First-principles data

monoclinic Co5Ni3Si4 in Pm, No. 6, neutral vacant Si site (Va_{Si}) (site 4 of 4), supercell of 24 atoms; PBEsol; DOS within ~0.4 eV of E_F 0.982 states/eV per atom; spin polarization near E_F -18.06 %; total magnetization of the cell 4.153 μB; largest local spin magnetic moment μ_spin 0.797 μB
Ag2HgGeSe3Te in Cm, (010) surface, 8.4 Å film; MACE-MPA-0 (machine-learned potential); surface energy 0.22 J/m²
cubic RuO2 in Pa-3, No. 205, substitutional Al on the Ru site (Al_{Ru}), site fraction 1/8; PBEsol; DOS within ~0.4 eV of E_F 0.554 states/eV per atom
NbMo3Se6Te2 in P1, P substituting for Se (site 1 of 6), 1 in 12; r2SCAN+D3(BJ) (remark: doubtful: the average over energy may be far from the value at the Fermi level itself, and can even change the other way); DOS within ~0.4 eV of E_F 0.365 states/eV per atom
Na2LaYS4 in P2/m; PBEsol; bulk modulus B_0 45 GPa
monoclinic LiCaMgSiN3 in C2/m, No. 12; HSE06; V/N 11.6 A^3/atom
hexagonal MoTe2 in P-6m2, No. 187, free-standing 2D crystal, number of layers: 1; TASK; m_e* 0.49 m₀
YPd2Al in P63/mmc, Cd substituting for Al, 1 in 8; r2SCAN+rVV10; DOS within ~0.4 eV of E_F 0.513 states/eV per atom
delafossite ScAgO2 in R-3m, No. 166, (11-20) face, thickness t = 8.0 Å; LDA (remark: doubtful: it includes the strain energy of another functional's geometry); surface energy 1.25 J/m²
tetragonal Ti4TaN4 in I4/m, No. 87; HSE06; calculated E_gap 0.00 eV
Ir2B3 in P63/mmc; r2SCAN; DOS within ~0.4 eV of E_F 0.227 states/eV per atom
trigonal TaNb3W2C3 in P3m1, No. 156; PBEsol; DOS within ~0.4 eV of E_F 0.389 states/eV per atom
rhombohedral Ta2CrCo3 in R-3m, No. 166, substitutional Fe on the Co site (Fe_{Co}), site fraction 1/12; PBEsol; DOS within ~0.4 eV of E_F 1.232 states/eV per atom
Ti3NiAl6 in Amm2; MEAM (force field); modulus of rigidity (Hill average) 52.28 GPa; E_VRH 137.5 GPa; highest Gamma-point phonon wavenumber of the calculated cell 397.2 1/cm; isotropic Poisson ratio (VRH) 0.315; polycrystalline longitudinal elastic wave velocity v_l 7.081 km/s; transverse sound velocity v_t of the polycrystalline aggregate 3.682 km/s
orthorhombic Rb2ZrBr3Cl3 in Fmm2, No. 42; PBEsol (remark: doubtful); m_e* 1.39 m₀
monoclinic K2CdAsH in P21/m, No. 11, neutral vacant H site (Va_{H}), 30-atom supercell, referenced to the pure elements; MACE-MPA-0 (machine-learned potential); formation energy E_f 0.62 eV
monoclinic Ba3Si2As4 in C2/c, No. 15; r2SCAN+D4; calculated E_gap 1.05 eV
tetragonal BaMgCu in P4/nmm, No. 129; SG4 (remark: doubtful: it includes the strain energy of another functional's geometry); formation energy per atom 0.02 eV/atom
monoclinic Pt5Cu7 in C2/m, No. 12; PET-OMat-S (machine-learned potential); V/N 13.6 A^3/atom
hexagonal Ni2Cu3Al3 in P-62m, No. 189, neutral Al on the Ni site (Al_{Ni}), 24-atom supercell, referenced to the pure elements; LDA (remark: doubtful: it includes the strain energy of another functional's geometry); formation energy E_f 1.39 eV
BaZnSe2 in Pnma; PET-MAD-S 1.6 (machine-learned potential); modulus of rigidity (Hill average) 18.89 GPa; E_VRH 48.77 GPa; isotropic Poisson ratio (VRH) 0.291; polycrystalline longitudinal elastic wave velocity v_l 3.545 km/s; transverse sound velocity v_t of the polycrystalline aggregate 1.925 km/s; Θ_D (elastic) 207.2 K
orthorhombic Cu3AsS4 in Pmn21, No. 31, substitutional Te on the Cu site (Te_{Cu}) (site 2 of 2), site fraction 1/12; HSEsol; DOS within ~0.4 eV of E_F 0.154 states/eV per atom
Hf2Ti2SnS10, free-standing 2D crystal; HISS; ionisation energy 7.33 eV
orthorhombic Zr2TiPd3GeSi2 in Imm2, No. 44; WC (remark: doubtful: it includes the strain energy of another functional's geometry); formation energy referenced to the Imm2 phases of Ti3Pd3GeSi2 and Zr3Pd3GeSi2 8.628 meV atom⁻¹
tetragonal Hf2CrN3 in I4/mmm, No. 139, (001) face, thickness t = 19.7 Å; HSE06; total magnetic moment per atom 0.52 Bohr magnetons per atom
trigonal Pt2NiCu9 in P-3m1, No. 164, (0001) face, thickness t = 12.5 Å; PBEsol; surface energy 1.65 J/m²
monoclinic InGaAl4Sb6 in Cm, No. 8; r2SCAN; formation energy per atom -0.24 eV/atom
monoclinic Ge2PtS2Te2 in C2/m, No. 12, free-standing 2D crystal, number of layers: 1; LDA; electron affinity (EA) 4.96 eV
tetragonal Cu2CdSiS4 in I-42m, No. 121, substitutional Hg on the Cd site (Hg_{Cd}), site fraction 1/5; HSE06; a-axis lattice constant 5.473 angstrom; unit cell dimension c 10.39 angstrom; average distance from the dopant site to its 4 nearest neighbors 2.562 angstrom; change in cell volume per atom 0.086 %
monoclinic AuBO2 in C2/c, No. 15; HSE06+D3; mean interatomic distance between gold and its 2 nearest neighbouring atoms 2.071 angstrom
scheelite-type CaMoO4 in I41/a, Fe substituting for Ca, 1 in 4; PBEsol; substitutional energy 6.58 eV
monoclinic Hf2CuGe in P21/m, No. 11, (010) face, thickness t = 3.7 Å; SCAN+rVV10; workfunction 3.70 eV